Computed values

Compound, Space group, System, Theory, Result
FePb4S2Te3, "I4mm, tetragonal", -, GGA-PBEsol, energy of formation -0.18 eV per atom
TiVB2, Pmc21, at 5 GPa, r²SCAN, density of states within about 0.2 eV of the Fermi level 0.401 states/eV per atom